DFT results

Within HSE12s, orthorhombic GePbSi₆ (space group Amm2, no. 38) (remark: doubtful: so small a gap may close between the k-points) is found to have a computed band gap of 0.04 eV.

trigonal ordered In₀.₂₅Ga₀.₇₅P (space group P3m1, no. 156) (cell parameters taken from InGa₃As₄) was studied in DFT (PBEsol), where its computed band gap equals 0.36 eV.

monoclinic AsIr₂SbSe₂ (space group P2₁, no. 4) (-0.75% axial strain in the [001] direction) was studied in r2SCAN0, where its computed band gap equals 2.57 eV.

Within DFT-LDA, monoclinic La₂MgO₆Ti (space group C2/m, no. 12) is found to have a computed band gap of 3.14 eV.